{"compound": "a-As2Se3", "system": "one H2O molecule, deepest energy well in a single cell, centered 2.77 Å from the closest atom of the undisturbed matrix, with a closest contact of 2.38 Å between H and Se", "method": "rev-vdW-DF2 on r2SCAN+rVV10 geometries", "remark": "not checked against measurements; a learned potential made the glass", "ΔE_sol (free gas → dissolved state, negative if exothermic) [eV]": -0.55}
{"compound": "HfN", "space_group": "Fm-3m", "system": "Rh on N's site", "method": "PBEsol on r2SCAN geometries", "remark": "not checked against measurements", "E_sol(Rh) vs. bulk Rh and N2 [eV]": 6.35}
{"compound": "Ta2AlC", "space_group": "P6_3/mmc, hexagonal", "system": "Ir_C", "method": "optB86b-vdW on r2SCAN geometries", "remark": "not checked against measurements", "solution energy of Ir relative to bulk Ir and diamond [eV]": 6.73}
{"compound": "single interstitial K atom in a-Ta3N5", "system": "charge state +1, E_F at midgap, averaged over the lowest-energy site of each cell", "method": "DD-PBE0 on r2SCAN geometries", "remark": "not checked against measurements; a learned potential made the glass; the glass settled further in some cells", "solution energy referenced to the isolated K atom [eV]": -2.76}
{"compound": "an extra Ca atom in amorphous HfO2", "system": "charge +2, Fermi level at mid-gap, mean over cells' lowest sites", "method": "PBEsol on r2SCAN geometries", "remark": "not checked against measurements; a learned potential made the glass; this method may prefer other sites", "solution energy with respect to elemental bulk Ca [eV]": -3.96, "solution energy referenced to the isolated Ca atom [eV]": -6.06}
{"compound": "an extra Mn atom in amorphous Al2O3", "system": "charge 0, mean over cells' lowest sites", "method": "PBEsol on r2SCAN geometries", "remark": "not checked against measurements; a learned potential made the glass; an electronic state is unsure", "solution energy with respect to elemental bulk Mn [eV]": 3.15, "solution energy referenced to the isolated Mn atom [eV]": -1.41}
{"compound": "single interstitial Au atom in a-HfO2", "system": "net charge 0, mean of per-cell minimum-energy sites", "method": "r2SCAN", "remark": "not checked against measurements; a learned potential made the glass", "solution energy with respect to elemental bulk Au [eV]": 2.84, "solution energy referenced to the isolated Au atom [eV]": -0.59}
{"compound": "single interstitial Ni atom in a-Zr2Al2O7", "system": "net charge 0, mean of per-cell minimum-energy sites", "method": "PBEsol on r2SCAN geometries", "remark": "not checked against measurements; a learned potential made the glass; charge or spin leaves the guest in some cells", "solution energy with respect to elemental bulk Ni [eV]": 2.24, "solution energy referenced to the isolated Ni atom [eV]": -3.22}